Calculated properties

1. tetragonal TiRh2Sn (space group No. 139), (100) surface, thickness t = 6.1 Å: DFT-r2SCAN DOS near EF (about ±0.2 eV) 0.776 states/eV per atom
2. orthorhombic AgBi3O4Br2 (space group No. 38), Pb-on-Bi substitution (Pb(Bi)) (site 2 of 3), 1 of 9 replaced: DFT-r2SCAN total spin moment per cell 1 μ_B, largest on-site spin moment 0.428 μ_B